DFT results

orthorhombic Au$_4$MnNiGe$_2$S$_8$ [Amm2, No. 38] / GGA-PBEsol / density of states N(E) averaged over approximately E$_F$ ± 0.4 eV 0.388 states/eV per atom / spin polarization near the Fermi level 12.26 % / largest on-site spin moment 4.013 μB
hexagonal VNi$_6$Ge$_6$ [P6/mmm, No. 191], at the lattice parameters of HfNi$_6$Ge$_6$ / r²SCAN / density of states N(E) averaged over approximately E$_F$ ± 0.4 eV 0.484 states/eV per atom / spin polarization near the Fermi level -7.32 % / modulus of rigidity (Hill average) 69.47 GPa / E$_{Hill}$ 179.3 GPa / elastic modulus C$_{11}$ 211.7 GPa / elastic modulus C$_{12}$ 91.41 GPa
orthorhombic NbW$_2$MoSe$_8$ [Imm2, No. 44] / GFN1-xTB (tight binding) / density of states N(E) averaged over approximately E$_F$ ± 0.4 eV 0.482 states/eV per atom
trigonal TiW$_2$CuCo$_8$ [P3m1, No. 156] / GGA-PBEsol / density of states N(E) averaged over approximately E$_F$ ± 0.4 eV 1.293 states/eV per atom / spin polarization near the Fermi level -5.22 % / largest on-site spin moment 0.545 μB
monoclinic Y$_5$Pb$_2$O$_{12}$ [C2/m, No. 12] / GGA-PBEsol / density of states N(E) averaged over approximately E$_F$ ± 0.4 eV 0.757 states/eV per atom
NbS2 [P63/mmc], -3% uniaxial strain along [11-20], other dimensions held / OFR2 / density of states N(E) averaged over approximately E$_F$ ± 0.4 eV 0.569 states/eV per atom
trigonal HfZr$_3$STe$_7$ [P3m1, No. 156] / GGA-PBEsol / density of states N(E) averaged over approximately E$_F$ ± 0.4 eV 0.321 states/eV per atom
trigonal LaIrSbO$_6$ [P$\bar{3}$1m, No. 162] / MS1 / density of states N(E) averaged over approximately E$_F$ ± 0.4 eV 0.273 states/eV per atom / spin polarization near the Fermi level -57.80 % / largest on-site spin moment 0.640 μB
monoclinic Al$_2$W$_2$O$_7$ [C2/m, No. 12], at the lattice parameters of Al$_2$Hf$_2$O$_7$ / SCAN / density of states N(E) averaged over approximately E$_F$ ± 0.4 eV 0.479 states/eV per atom
orthorhombic V$_2$ZrPd$_4$Ge$_2$Si$_2$ [Immm, No. 71] / r²SCAN / density of states N(E) averaged over approximately E$_F$ ± 0.4 eV 0.575 states/eV per atom / spin polarization near the Fermi level 25.55 % / largest on-site spin moment 2.053 μB
tetragonal SnC$_9$Si$_2$ [P$\bar{4}$m2, No. 115], uniaxial strain ε = +2.4% along [110] / AM05 / density of states N(E) averaged over approximately E$_F$ ± 0.4 eV 0.052 states/eV per atom
monoclinic La$_4$BiAs$_2$Te [P2/m, No. 10] / GGA-PBEsol / density of states N(E) averaged over approximately E$_F$ ± 0.4 eV 0.337 states/eV per atom
hexagonal NbCr$_6$Ge$_6$ [P6/mmm, No. 191] / SCAN / density of states N(E) averaged over approximately E$_F$ ± 0.4 eV 0.825 states/eV per atom
C2H4Sb4 [P21/c], +1% biaxial strain in the (010) plane / HSE06+D3(BJ) / density of states N(E) averaged over approximately E$_F$ ± 0.4 eV 0.119 states/eV per atom
orthorhombic NbMoAl$_6$ [Cmmm, No. 65] / r²SCAN / density of states N(E) averaged over approximately E$_F$ ± 0.4 eV 0.331 states/eV per atom
monoclinic ordered Cd$_{0.125}$Hg$_{0.875}$Te [C2/m, No. 12], at a pressure of 2 GPa / v2-sregTM / density of states N(E) averaged over approximately E$_F$ ± 0.4 eV 0.464 states/eV per atom
trigonal MoSn$_3$S$_7$Te [P3m1, No. 156] / TPSS / density of states N(E) averaged over approximately E$_F$ ± 0.4 eV 0.397 states/eV per atom
In4Al2N3As3 [P3m1], at 6 GPa / GGA-PBEsol / density of states N(E) averaged over approximately E$_F$ ± 0.4 eV 0.141 states/eV per atom
tetragonal V$_2$GaS$_4$ [I4$_1$/amd, No. 141], uniaxial strain ε = -1% along [110] / GGA-PBEsol / density of states N(E) averaged over approximately E$_F$ ± 0.4 eV 0.602 states/eV per atom / largest on-site spin moment 1.788 μB / strain energy E$_s$ 0.204 meV atom⁻¹ / uniaxial stress (tension positive) -0.726 GPa
Sc4Hf2TlIn [P4/mmm] / HSE12s / density of states N(E) averaged over approximately E$_F$ ± 0.4 eV 0.815 states/eV per atom
TiCo6Si5 [Cmmm] / HSE / density of states N(E) averaged over approximately E$_F$ ± 0.4 eV 0.160 states/eV per atom / spin polarization near the Fermi level 97.77 % / largest on-site spin moment 1.232 μB
orthorhombic TiNbMoCu [Pmmm, No. 47], +1.5% biaxial strain parallel to (001) / BLYP / density of states N(E) averaged over approximately E$_F$ ± 0.4 eV 0.898 states/eV per atom
cubic FeRh$_2$In [Pm$\bar{3}$m, No. 221] / GGA-PBEsol / density of states N(E) averaged over approximately E$_F$ ± 0.4 eV 0.749 states/eV per atom / spin polarization near the Fermi level -60.80 % / modulus of rigidity (Hill average) 48.52 GPa / E$_{Hill}$ 134.5 GPa / largest on-site spin moment 3.192 μB / magnetocrystalline anisotropy energy (MAE, easy axis positive) 0.000 meV atom⁻¹
tetragonal Pt$_4$NiAg [P4/mmm, No. 123], spin-unpolarized / LAK / density of states N(E) averaged over approximately E$_F$ ± 0.4 eV 1.095 states/eV per atom